Simulation summary

| crystal | system | method | remark | result |
|---|---|---|---|---|
| Hacac adsorbed on Al-terminated θ-CuAl2(001) | Hacac: acetylacetone (enol) | rev-vdW-DF2 | - | change in zero-point energy upon adsorption 0.01 eV; net QTAIM charge on the adsorbate -1.64 e; ΔWF on adsorption, 1.46 nm² per adsorbate -0.31 eV; highest harmonic wavenumber of the adsorbate 3072 cm-1 |
| cyclo[CH2CH2CH2CHCH]/Mo3Si(110) adsorption system (Si-terminated surface) | - | rev-vdW-DF2 | - | change in zero-point energy upon adsorption 0.01 eV; net QTAIM charge on the adsorbate -0.64 e; ΔWF on adsorption, 1.35 nm² per adsorbate -0.44 eV; highest harmonic wavenumber of the adsorbate 3007 cm-1 |
| adsorbed SiF2 on Mo(111) | - | rev-vdW-DF2 | - | change in zero-point energy upon adsorption 0.03 eV; net QTAIM charge on the adsorbate -0.79 e; ΔWF on adsorption, 1.2 nm² per adsorbate 0.26 eV; highest harmonic wavenumber of the adsorbate 564 cm-1 |
| Ni(PF3)4 on Al/Ni-terminated NiAl(110) | - | rev-vdW-DF2 | - | change in zero-point energy upon adsorption 0.01 eV; net QTAIM charge on the adsorbate -0.12 e; ΔWF on adsorption, 1.64 nm² per adsorbate -0.06 eV; highest harmonic wavenumber of the adsorbate 896 cm-1 |
| NO* on Si-terminated CoSi2(111) | - | rev-vdW-DF2 | - | change in zero-point energy upon adsorption 0.05 eV; net QTAIM charge on the adsorbate -1.57 e; ΔWF on adsorption, 1.12 nm² per adsorbate 0.11 eV; highest harmonic wavenumber of the adsorbate 888 cm-1 |
| Ir(Me-amd)(CO)2 adsorbed on Si-terminated IrSi(011) (axes b < a < c) | Me-amd: N,N'-dimethylacetamidinate | rev-vdW-DF2 | - | change in zero-point energy upon adsorption 0.04 eV; net QTAIM charge on the adsorbate -1.05 e; ΔWF on adsorption, 1.57 nm² per adsorbate -0.74 eV; highest harmonic wavenumber of the adsorbate 3084 cm-1 |
| adsorbed CH4 on Ru(0001) | - | rev-vdW-DF2 | - | change in zero-point energy upon adsorption 0.01 eV; net QTAIM charge on the adsorbate -0.02 e; ΔWF on adsorption, 1.02 nm² per adsorbate -0.15 eV; highest harmonic wavenumber of the adsorbate 3054 cm-1 |
| SiI4 adsorbed on Si-terminated NbSi2(10-12) | - | rev-vdW-DF2 | some starts fell apart, so it may be short-lived | change in zero-point energy upon adsorption 0.01 eV; net QTAIM charge on the adsorbate -0.14 e; ΔWF on adsorption, 1.53 nm² per adsorbate -0.35 eV; highest harmonic wavenumber of the adsorbate 376 cm-1 |
| Ru(chd)(CO)3 adsorbed on Al-terminated RuAl(100) | chd: 1,3-cyclohexadiene | rev-vdW-DF2 | an adsorbed state has a lower form, perhaps behind a barrier | change in zero-point energy upon adsorption -0.03 eV; net QTAIM charge on the adsorbate -1.84 e; ΔWF on adsorption, 1.61 nm² per adsorbate 0.17 eV; highest harmonic wavenumber of the adsorbate 3095 cm-1 |
| SiH3N(CH3)2* on Si-terminated C54-TiSi2(111) | - | rev-vdW-DF2 | some starts fell apart, so it may be short-lived | change in zero-point energy upon adsorption 0.01 eV; net QTAIM charge on the adsorbate -0.58 e; ΔWF on adsorption, 1.36 nm² per adsorbate -0.67 eV; highest harmonic wavenumber of the adsorbate 3021 cm-1 |
| SiHBr3(ads) on Si-terminated WSi2(112), tetragonal phase | - | rev-vdW-DF2 | - | change in zero-point energy upon adsorption 0.02 eV; net QTAIM charge on the adsorbate -0.02 e; ΔWF on adsorption, 1.24 nm² per adsorbate -0.30 eV; highest harmonic wavenumber of the adsorbate 2210 cm-1 |
| PtCl2(CO)2 adsorbed on Si-terminated PtSi(011) (axes b < a < c) | - | rev-vdW-DF2 | a pose with a barely broken bond is lower; some starts fell apart, so it may be short-lived | change in zero-point energy upon adsorption -0.02 eV; net QTAIM charge on the adsorbate -1.35 e; ΔWF on adsorption, 1.58 nm² per adsorbate 0.31 eV; highest harmonic wavenumber of the adsorbate 2069 cm-1 |
| adsorbed CH2NH on Rh(111) | - | rev-vdW-DF2 | - | change in zero-point energy upon adsorption 0.06 eV; net QTAIM charge on the adsorbate -0.28 e; ΔWF on adsorption, 1.01 nm² per adsorbate -0.56 eV; highest harmonic wavenumber of the adsorbate 3328 cm-1 |
| atomic bromine adsorbed on tungsten (110) | - | rev-vdW-DF2 | - | change in zero-point energy upon adsorption 0.02 eV; net QTAIM charge on the adsorbate -0.49 e; ΔWF on adsorption, 1.14 nm² per adsorbate -0.19 eV; highest harmonic wavenumber of the adsorbate 159 cm-1 |
| CH2CCHCCH adsorbed on the (010) surface of NiSi with mixed Ni/Si termination (lattice parameters b < a < c) | - | rev-vdW-DF2 | - | change in zero-point energy upon adsorption 0.1 eV; net QTAIM charge on the adsorbate -2.65 e; ΔWF on adsorption, 1.16 nm² per adsorbate -0.49 eV; highest harmonic wavenumber of the adsorbate 2982 cm-1 |
| SiBr2I2* on Si-terminated TaSi2(10-12) | - | rev-vdW-DF2 | - | change in zero-point energy upon adsorption 0.01 eV; net QTAIM charge on the adsorbate -0.04 e; ΔWF on adsorption, 1.53 nm² per adsorbate -0.43 eV; highest harmonic wavenumber of the adsorbate 451 cm-1 |
| SiClF3 on Co/Si-terminated CoSi(100) | - | rev-vdW-DF2 | - | change in zero-point energy upon adsorption 0.02 eV; net QTAIM charge on the adsorbate -0.03 e; ΔWF on adsorption, 1.17 nm² per adsorbate -0.24 eV; highest harmonic wavenumber of the adsorbate 972 cm-1 |
| Ni(111) with adsorbed cyclo-CH2CH2CH2CH2CH2 | - | rev-vdW-DF2 | - | change in zero-point energy upon adsorption -0.05 eV; net QTAIM charge on the adsorbate -0.02 e; ΔWF on adsorption, 0.85 nm² per adsorbate -0.58 eV; highest harmonic wavenumber of the adsorbate 2992 cm-1 |
| AlH2I* on γ-TiAl(110) with Al termination | - | rev-vdW-DF2 | a bond is so stretched that an adsorbate may be little more than its pieces | change in zero-point energy upon adsorption 0.07 eV; net QTAIM charge on the adsorbate -1.37 e; ΔWF on adsorption, 1.37 nm² per adsorbate 0.31 eV; highest harmonic wavenumber of the adsorbate 1350 cm-1 |
| Sc(MeCp)3 adsorbed on Al/Sc-terminated Al3Sc(111) | - | rev-vdW-DF2 | - | change in zero-point energy upon adsorption 0 eV; net QTAIM charge on the adsorbate -0.21 e; ΔWF on adsorption, 2.03 nm² per adsorbate -1.13 eV; highest harmonic wavenumber of the adsorbate 3157 cm-1 |
| SiO adsorbed on Si-terminated tetragonal MoSi2(112) | - | rev-vdW-DF2 | the surface itself rearranges | change in zero-point energy upon adsorption 0.04 eV; net QTAIM charge on the adsorbate -0.86 e; ΔWF on adsorption, 1.24 nm² per adsorbate 0.19 eV; highest harmonic wavenumber of the adsorbate 620 cm-1 |
| RhF5 on Al/Rh-terminated RhAl(110) | - | rev-vdW-DF2 | - | change in zero-point energy upon adsorption -0.03 eV; net QTAIM charge on the adsorbate -2.69 e; ΔWF on adsorption, 1.01 nm² per adsorbate 1.57 eV; highest harmonic wavenumber of the adsorbate 545 cm-1 |
| Al(CH3)2I adsorbed on Al-terminated Al3Ti(110) | - | rev-vdW-DF2 | an adsorbate has partly split; some starts fell apart, so it may be short-lived | change in zero-point energy upon adsorption 0 eV; net QTAIM charge on the adsorbate -0.66 e; ΔWF on adsorption, 1.4 nm² per adsorbate 0.26 eV; highest harmonic wavenumber of the adsorbate 2990 cm-1 |
| CH3NH2 adsorbate on an ε-TaN(10-11) slab with N termination | - | rev-vdW-DF2 | - | change in zero-point energy upon adsorption 0.09 eV; net QTAIM charge on the adsorbate 0.06 e; ΔWF on adsorption, 1.12 nm² per adsorbate -0.84 eV; highest harmonic wavenumber of the adsorbate 3386 cm-1 |
| CpH adsorbed on Al-terminated Al3Ta(110) | - | rev-vdW-DF2 | - | change in zero-point energy upon adsorption 0.02 eV; net QTAIM charge on the adsorbate -1.01 e; ΔWF on adsorption, 1.4 nm² per adsorbate 0.05 eV; highest harmonic wavenumber of the adsorbate 3108 cm-1 |
| CH3C(CH3)O on N/Ti-terminated TiN(100) | - | rev-vdW-DF2 | - | change in zero-point energy upon adsorption 0.02 eV; net QTAIM charge on the adsorbate -0.95 e; ΔWF on adsorption, 1.07 nm² per adsorbate 0.55 eV; highest harmonic wavenumber of the adsorbate 2985 cm-1 |
| adsorbed PH3 on Ir(111) | - | rev-vdW-DF2 | some starts fell apart, so it may be short-lived | change in zero-point energy upon adsorption 0.11 eV; net QTAIM charge on the adsorbate 0.35 e; ΔWF on adsorption, 1.03 nm² per adsorbate -0.84 eV; highest harmonic wavenumber of the adsorbate 2355 cm-1 |